DFT results

According to r2SCAN shifted to the HSE06 gap, AlNaNpO$_{5}$ (C2/c) has a refractive index at long wavelengths of 1.92, an electronic permittivity of 3.69, a refractive index at 589 nm of 1.97, a birefringence at long wavelengths of 0.055, a birefringence at 589 nm of 0.070 and a Abbe number of 24.
According to r2SCAN+rVV10 shifted to the HSE06 gap, C$_{12}$H$_{10}$O$_{2}$PbS$_{2}$ (P2$_{1}$/c) has a refractive index at long wavelengths of 2.15, an electronic permittivity of 4.63, a refractive index at 589 nm of 2.32, a birefringence at long wavelengths of 0.302, a birefringence at 589 nm of 0.354 and an onset of direct absorption at 1 per μm of 2.36 eV.
At the r2SCAN+rVV10 level, Tl3AcNp2Te6 (C2/m) shows a volume of 37.1 Å³ per atom.
At the DFT (r2SCAN) level, O$_{2}$SSbY (P2$_{1}$/m) shows an elastic constant (C44) of 59.7 GPa, an elastic constant (C55) of 34.9 GPa, an elastic constant (C66) of 24.0 GPa, an elastic constant (C15) of -4.6 GPa, an elastic constant (C25) of -4.8 GPa and an elastic constant (C35) of -11.7 GPa.
According to r2SCAN+rVV10, ordered YTe$_{0.25}$Se$_{0.75}$ (Pm$\bar{3}$m) has an electrons per atom (filled shells, Y 4d) of 2.2, an electrons per atom (filled shells, Te 5s) of 1.5, a band centre from the Fermi level (filled shells, Te 5s) of -13.41 eV, an electrons per atom (filled shells, Te 5p) of 4.4, a band centre from the Fermi level (filled shells, Te 5p) of -5.07 eV and an electrons per atom (filled shells, Se 4p) of 4.6.
At the r2SCAN shifted to the HSE06 gap level, F$_{5}$RaSc (Cmcm) shows a refractive index at 589 nm (along a) of 1.58, a refractive index at 589 nm (along b) of 1.60 and a refractive index at 589 nm (along c) of 1.62.
According to DFT (r2SCAN), CoNiPt (P2$_{1}$/m) has a quadrupole coupling size (Ni) of 2.55 MHz and a highest NQR line (Ni) of 1.32 MHz.
According to hybrid DFT (HSE06), C$_{4}$H$_{5}$N$_{3}$S (P2$_{1}$/c) has a computed least direct gap of 3.52 eV and a computed band gap with spin-orbit coupling of 3.49 eV.
According to DFT (r2SCAN), Cu$_{2}$Pd$_{5}$SbSr$_{2}$ (P4/mbm) has an interband ε2 (3 eV) of 13 and an interband ε2 (5 eV) of 6.1.
At the r2SCAN+rVV10 level, C$_{17}$H$_{15}$NO$_{5}$ (P$\bar{1}$) shows a field gradient Vzz (N) of -2.51 ×10²¹ V/m², a field gradient's asymmetry (N) of 0.12, a quadrupole coupling size (N) of 1.24 MHz and a highest NQR line (N) of 0.969 MHz.
According to DFT (r2SCAN), HfNi$_{5}$Sc$_{4}$ (P4/mmm) has a plasma frequency of 5.43 eV, a rms Fermi velocity of 5.11 ×10⁵ m/s, a resistivity times mean free path of 8.84 ×10⁻¹⁶ Ω m², a lowest plasma frequency of 5.05 eV, a highest plasma frequency of 5.60 eV and a resistivity times mean free path along best axis of 8.10 ×10⁻¹⁶ Ω m².
According to DFT (r2SCAN), CaMg9Ag3 (C2/m) has a mean Bader charge (Ca) of 1.33 e, a mean Bader charge (Mg) of 0.99 e and a mean Bader charge (Ag) of -3.41 e.
According to DFT (r2SCAN), Ag$_{3}$BiF$_{7}$ (Cm) has a mean Bader basin volume (Ag) of 18.9 Å³, a mean Bader basin volume (Bi) of 17.6 Å³ and a mean Bader basin volume (F) of 14.0 Å³.
At the r2SCAN+rVV10 level, monoclinic KAgZnCl5 (#15) shows a field gradient Vzz (Zn) of -3.07 ×10²¹ V/m², a field gradient's asymmetry (Zn) of 0.91, a quadrupole coupling size (Zn) of 9.06 MHz and a highest NQR line (Zn) of 2.43 MHz.
At the DFT (r2SCAN) level, Ce$_{2}$P$_{6}$Pu$_{3}$Th (C2/m) shows an energy above hull of 0.0 meV/atom, a cohesive energy of 5.32 eV/atom and a density of 8.07 g/cm³.
According to hybrid DFT (HSE06), Cl$_{2}$Cs$_{6}$F$_{3}$H (C2/m) has a computed band gap of 4.46 eV.
At the DFT (r2SCAN) level, KO$_{6}$Te$_{2}$Y (Pnma) shows an energy above hull of 0.0 meV/atom, a cohesive energy of 4.69 eV/atom, a density of 4.52 g/cm³ and a formation energy with spin-orbit coupling of -2.029 eV/atom.
According to DFT (r2SCAN), Mn$_{3}$Pt$_{12}$Ti (P4/mmm) has a magnetisation of 0.68 T and a spin polarisation at Fermi level of 18 %.
According to DFT (r2SCAN), AuBa$_{6}$Ga$_{2}$N (P2$_{1}$/c) has a net moment of 0.20 μB per atom.
According to DFT (r2SCAN), Fe3Ir4Al8 (Pm-3m) has a sizes of spin moments (with spin-orbit coupling, Fe) of 0.86 μB.
According to DFT (r2SCAN), ClF$_{2}$La (Cmcm) has a field gradient Vzz (La) of 14.2 ×10²¹ V/m², a field gradient's asymmetry (La) of 0.09, a quadrupole coupling size (La) of 70.6 MHz, a highest NQR line (La) of 15.1 MHz, a field gradient Vzz (Cl) of -5.35 ×10²¹ V/m² and a field gradient's asymmetry (Cl) of 0.88.
According to r2SCAN+rVV10 shifted to the HSE06 gap, LiPbRbSe$_{2}$ (C2/m) has a refractive index at long wavelengths of 2.32, an electronic permittivity of 5.38, a refractive index at 589 nm of 2.57, a birefringence at long wavelengths of 0.108, a birefringence at 589 nm of 0.256 and an onset of direct absorption at 1 per μm of 2.22 eV.
According to DFT (r2SCAN), Rh$_{2}$SbSr$_{2}$ (C2/c) has a mean Bader basin volume (Sr) of 19.4 Å³, a mean Bader basin volume (Rh) of 26.5 Å³ and a mean Bader basin volume (Sb) of 29.6 Å³.
At the r2SCAN+rVV10 level, F$_{7}$KrSb (P2$_{1}$/c) shows an electrons per atom (filled shells, F 2p) of 5.5 and a band centre from the valence band top (filled shells, F 2p) of -1.54 eV.